Simulation summary

Ba3SrTe4 in Pm-3m, +1% uniaxial strain along [110] | PBEsol | cell volume per atom 40.7 Å³ per atom
VNbO4 in P21, no spin | LDA | DOS within ~0.4 eV of E$_{F}$ 0.740 states/eV per atom
Co3BiO8 in R-3m | PBE | maximum atom-resolved spin moment 0.492 Bohr magnetons
Cu$_{2}$AlGaS$_{4}$ in I$\bar{4}$, No. 82, -1% isotropic strain within the (001) plane | LDA | hole conductivity effective mass (directional harmonic mean) 0.453 mₑ
FeCo$_{2}$Ga$_{2}$ in Pmma, No. 51 | PBE | net spin moment 0.82 μ_B/atom
Ni$_{2}$NCl in P$\bar{4}$m2, No. 115 | PET-OMAD-S (machine-learned potential) | stiffness matrix element C44 0.87 GPa | Poisson's ratio (Voigt–Reuss–Hill average) 0.429
WSiC2 in R3m | PBE | DOS within ~0.2 eV of E$_{F}$ 0.409 states/eV per atom | average Fermi velocity 3.353 10⁵ m/s
ZnIn2Se4 in I-4, +2% biaxial strain in the (001) plane, other dimensions held | PET-OMAD-S (machine-learned potential) | strain energy per atom 4.577 meV per atom | mean in-plane normal stress in the tension-positive convention 1.316 GPa
Cd3ZnTe4 in P3m1 | Stillinger-Weber (force field) | bulk modulus B 46 GPa
InGa$_{2}$As$_{3}$ in Imm2, No. 44 | PBE | lattice parameter a 4.158 angstrom | b-axis length 12.49 angstrom | lattice parameter c 5.906 angstrom | calculated density 5.188 g/cm^3 | mean nearest-neighbour (NN) spacing 2.515 angstrom
LiBaGaF$_{6}$ in P$\bar{3}$1c, No. 163 | SevenNet-0+D3(BJ) (machine-learned potential) | Voigt–Reuss–Hill shear modulus 20.62 GPa | Young's modulus (Voigt–Reuss–Hill average) 54.31 GPa | stiffness matrix element C11 75.09 GPa | stiffness matrix element C12 33.21 GPa | stiffness matrix element C13 37.28 GPa | stiffness matrix element C33 79.42 GPa
BeHg2Cd2Te5 in R3m | PET-OMAD-S (machine-learned potential) | stiffness matrix element C44 12.97 GPa